Calculated properties

| Formula | Symmetry | System | Method | Remark | Result | expt. |
|---|---|---|---|---|---|---|
| TiSeF8 | P-1, no. 2 | - | r2SCAN+rVV10 | - | density 3.27 g/cm³; energy above competing phases 7 meV/atom; cohesive energy 4.21 eV/atom | - |
| In2GeSe2 | R3m | - | r2SCAN+rVV10 | - | density 5.25 g/cm³; energy above competing phases 154 meV/atom; cohesive energy 3.32 eV/atom | - |
| MnAu2Sn3 | P63/mmc, no. 194 | - | r2SCAN | the magnetic order is undecided | largest atomic moment 3.84 μB; magnetisation 0.33 T; size of the spin polarisation at Fermi level 8 %; lead of parallel spins over the best other order 2 meV per magnetic atom | - |
| antifluorite Mg2Ge | Fm-3m | - | HSE06 | - | calculated band gap 0.51 eV | band gap 0.57 eV (0 K, indirect) |
| MoCo3Ni3 | P4mm, no. 99 | - | r2SCAN | - | density 9.46 g/cm³; energy above competing phases 30 meV/atom; cohesive energy 4.83 eV/atom; states at Fermi level 0.71 per eV per atom | - |
| NiScSe | P3, no. 143 | - | r2SCAN+rVV10 | the magnetic order is undecided | net moment 0.15 μB per atom | - |
| SrRu2Te5 | C2/c, no. 15 | - | r2SCAN | - | volume 27.5 Å³ per atom | - |
| MgSnN2 (magnesium tin nitride) | R-3m, no. 166 | - | r2SCAN | - | bulk modulus 178 GPa | - |
| NbCuAu3As2 | P-6, no. 174 | no spin | r2SCAN+rVV10 | - | energy of formation -0.05 eV per atom | - |
| Cs26Al2P6Te7 | P-3, no. 147 | - | r2SCAN | - | energy of formation -0.86 eV per atom | - |
| FrRaHgSb | F-43m, no. 216 | - | r2SCAN | - | energy of formation -0.65 eV per atom | - |
| V3Mn3RuGa | R-3m, no. 166 | - | r2SCAN | - | energy of formation -0.27 eV per atom | - |
| TiAu4 | I4/m, no. 87 | - | r2SCAN | - | largest atomic moment 0.57 μB; magnetisation 0.00 T; size of the spin polarisation at Fermi level 0.00 %; lead of parallel spins over the best other order -13 meV per magnetic atom | - |
| ScSbS3 | Pnma, no. 62 | - | r2SCAN+rVV10 | - | volume 23.9 Å³ per atom | - |
| CoF3 | I41/a | - | r2SCAN+U | - | density 2.90 g/cm³; energy above competing phases 27 meV/atom | CoF3 (phase not stated): density 3.88 g/cm³ (hexagonal crystals) |
| Na4Mn2Sc3RhS10 | P3m1, no. 156 | - | r2SCAN | - | energy of formation -1.61 eV per atom | - |
| BiCoGaO6 | P42nm, no. 102 | - | r2SCAN+U+rVV10 | - | net moment 0.00 μB per atom | - |
| W2SiO6 | P-3m1, no. 164 | - | r2SCAN | - | energy of formation -2.33 eV per atom | - |
| FeBi | P63/mmc, no. 194 | - | r2SCAN+rVV10 | - | density 10.41 g/cm³; energy above competing phases 352 meV/atom; cohesive energy 3.38 eV/atom; states at Fermi level 0.46 per eV per atom | - |
| LuTa7O19 | P-6c2, no. 188 | - | derived from DFT (r2SCAN) | - | band gap of the r2SCAN run from which G0W0 starts 3.81 eV | - |
| Nb5Rh4B6 | Cc, no. 9 | - | r2SCAN | - | density 8.88 g/cm³; cohesive energy 6.75 eV/atom; states at Fermi level 0.396 per eV per atom | - |
| double perovskite La2NiIrO6 | - | - | r2SCAN+U | not an altermagnet | spin polarisation of a current along its best direction 0.00 %; largest altermagnetic splitting 0.00 eV; mean altermagnetic splitting 0.000 eV | - |
| Cr2Se2IBr | Pmm2 | (013) surface | r2SCAN+rVV10 | - | surface energy 0.30 J/m² | - |
| Mg2Ti(CN2)N2 | Pm, no. 6 | - | r2SCAN+rVV10 | - | volume 10.1 Å³ per atom | - |